Calculated properties

Q: What does RPBE//r²SCAN+rVV10 give for the etch step (*O)3Si(NH2) + HCl(g) → (*O)3SiCl + NH3(g) (HCl replacing NH2) on α-cristobalite SiO2(101) slab terminated by 4.9 single Si–OH groups per nm² of surface (1.63 nm² cell) (remark: r2SCAN+rVV10 missed its lab check on barriers; a higher saddle may lie on the way; the saddle covers only a later part of the step)?
A: The activation barrier (from the adsorbed state) is 0.89 eV.